Task: estimate the r²SCAN+rVV10 result for amorphous C39B37N24 at 2.550 g/cm³ (remark: a learned potential made the glass).
Answer: Young's modulus of elasticity 314.118 GPa, CN_avg 3.285, average bond length 1.501 Å, formation energy -0.155 eV/atom and hydrostatic pressure P 4.000 GPa

Task: estimate the r²SCAN+rVV10 result for amorphous Si60B40 (1.956 g/cm3) (remark: a learned potential made the glass).
Answer: Young's modulus of elasticity 106.538 GPa, CN_avg 4.493, average bond length 2.120 Å, formation energy 0.395 eV/atom and hydrostatic pressure P -5.715 GPa